First-principles data

At the r2SCAN+rVV10 level, the reaction F* + RuO4 → RuO4F* (bound by one of its O in the place of that F) on F-terminated amorphous HfO₂ (6.7 F nm⁻²) (slab cell with a surface area of 1.19 nm²) (remark: one patch of a glass that a learned potential made; the slab has a lower form) shows a d(Ru–F) of the new bond in the product of 2.34 Å and a d(O–Hf) of the new bond in the product of 2.13 Å.